DFT results

r²SCAN on HSE06 geometries gives a defect pair of a Cl substitutional on O and the O self-interstitial in monoclinic ZrO2 (charge -2, spin 1/2, on the O site with 3 Zr at a mean 2.09 Å, about C1 symmetry, nucleus: Zr with 7 O at 2.05 to 2.28 Å, 5.63 Å from the atom with the most spin) (remark: not checked against measurements) a CQ(⁹¹Zr) of -24.3 MHz. HSE06 hybrid DFT gives a defect pair of a Ga substitutional on Hf and a Sc substitutional on Hf in ordered Hf0.5Zr0.5O2 (space group Pc) (polar orthorhombic phase, Hf and Zr in alternate (001) planes, charge -1, spin 1/2, about C1 symmetry, nucleus: Zr with 7 O at 2.02 to 2.34 Å, 2.34 Å from the atom with the most spin) (remark: this charge is never the stable one) a CQ(⁹¹Zr) of -45.4 MHz, a quadrupole asymmetry parameter of 0.44, a net unpaired spin inside the atomic Voronoi polyhedron of -0.007 electrons, a s contribution to the site's PAW-sphere spin magnetisation of -0.001 electrons and an integrated d spin density inside the atomic PAW sphere of -0.006 electrons.